Computed values

According to PBE+D3, a neutral Ca vacancy in CaLaAlO4 (I4mm) (cell size N_atoms = 35) has a maximum site-projected spin moment of 0.198 μB.

According to GGA-PBE, Mg6CdFeO8 (P4/mmm) has a maximum site-projected spin moment of 3.547 μB.

According to revPBE, LiSrTiH6 (F-43m) has a maximum site-projected spin moment of 0.528 μB.

At the r2SCAN meta-GGA level, a Cd atom occupying a Cu lattice site in LiCuBr2 (Pmn21) (25% Cd-doped) shows a maximum site-projected spin moment of 0.217 μB.

According to HSE03, NiBr2 (R-3m) has a maximum site-projected spin moment of 1.584 μB. As measured, it has an ordered moment of 2 μB (CdCl2 type, for Ni).

At the HSE06 hybrid DFT level, a 2D form of CrNbSe4 (Pmn21) (1-layer-thick film) shows a maximum site-projected spin moment of 3.056 μB.

At the r2SCAN meta-GGA level, a neutral In vacancy in InGa3S4 (P3m1) (cell size N_atoms = 32) shows a maximum site-projected spin moment of 0.223 μB.

According to vdW-DF-C09, a neutral O interstitial in ilmenite-type MnSnO3 (cell size N_atoms = 40) has a maximum site-projected spin moment of 4.525 μB.

According to rev-vdW-DF2, a sheet of MnI2 (P-3m1) (2 layers) (remark: not the ground state) has a maximum site-projected spin moment of 4.340 μB.

According to GGA-PBEsol, a neutral Sc vacancy in ScInAl2N4 (P2/m) (cell size N_atoms = 32) has a maximum site-projected spin moment of 0.098 μB.

At the r2SCAN meta-GGA level, LiLaVO4 (P4/nmm) shows a maximum site-projected spin moment of 0.747 μB.

According to GGA-PBE, K2NiF4-type Sr2MnO4 has a maximum site-projected spin moment of 2.525 μB. In the lab, it shows an ordered moment of 2.42 μB (K2NiF4 type, for Mn, along c, neutron diffraction).

According to GGA-PBEsol, a neutral Si vacancy in Ge3Si3N8 (P31c) (cell size N_atoms = 28) (remark: doubtful: differences from other cells or methods may come from unequal k-meshes, smearings or other settings) has a maximum site-projected spin moment of 0.339 μB.

At the GGA-PBE level, a neutral In vacancy (next to 3 As and 1 P) in In3Ga2PAs4 (Cm) (cell size N_atoms = 30) shows a maximum site-projected spin moment of 0.099 μB.

According to GGA-PBEsol, a (010) slab of MgFeF4 (Cmmm) (d_slab = 6.8 Å) has a maximum site-projected spin moment of 3.554 μB.

According to PW91, Eu2SeS (P4/mmm) has a maximum site-projected spin moment of 6.747 μB.

At the HSE03 level, a neutral Si interstitial in diamond cubic Si (Fd-3m) (54-atom cell) shows a maximum site-projected spin moment of 0.024 μB.

According to PBE0, a (001) slab of C2/c clinoferrosilite (FeSiO3) (d_slab = 5.0 Å) has a maximum site-projected spin moment of 3.446 μB.

At the PBE+rVV10L level, Sb substituting for Mo in WMoSe4 (P-1) (1 in 4) shows a maximum site-projected spin moment of 0.265 μB.

At the r2SCAN+D3(BJ) level, a 2D form of VF4 (P21/c) (1-layer-thick film) shows a maximum site-projected spin moment of 1.010 μB.

At the GGA-PBE level, post-perovskite CaIrO3 (remark: doubtful) shows a maximum site-projected spin moment of 0.319 μB.

According to GGA-PBE, alpha-BiFeO3 has a maximum site-projected spin moment of 3.523 μB. Measurements on it find an ordered moment of 3.8 μB (for Fe, approximate).

According to GGA-PBEsol, a sheet of CrBr2Cl has a maximum site-projected spin moment of 2.668 μB.

According to GGA-PBEsol, MgCr2Se4 (Fd-3m) has a maximum site-projected spin moment of 2.829 μB.

At the r2SCAN+D3(BJ) level, K4IrO4 (I4/m) shows a maximum site-projected spin moment of 1.171 μB.

According to r2SCAN meta-GGA, a neutral Ba vacancy in Ba2TiPbO6 (P4mm) (cell size N_atoms = 30) has a maximum site-projected spin moment of 0.620 μB.

According to DFT-LDA, a 2D form of TiCrCl6 has a maximum site-projected spin moment of 3.287 μB.

According to GGA-PBE, GdAgS2 (R3m) has a maximum site-projected spin moment of 6.778 μB.

At the r2SCAN meta-GGA level, Cd3CoSe2S2 (Amm2) shows a maximum site-projected spin moment of 2.498 μB.

According to GGA-PBE, a neutral Cs vacancy in vacancy-ordered double perovskite Cs2HfI6 (cell size N_atoms = 36) has a maximum site-projected spin moment of 0.021 μB.

According to r2SCAN meta-GGA, a neutral Sc vacancy in Sc2O2S (P63/mmc) (cell size N_atoms = 30) has a maximum site-projected spin moment of 0.134 μB.

According to r2SCAN meta-GGA, K2RhF6 (P-3m1) has a maximum site-projected spin moment of 0.587 μB.